How well do first-principles methods describe TiNb2O7 (C2/m)?

Density
- calculated, r2SCAN: 4.29 g/cm³
- calculated, r2SCAN+U: 4.28 g/cm³
- experiment: 4.34 g/cm³ (monoclinic)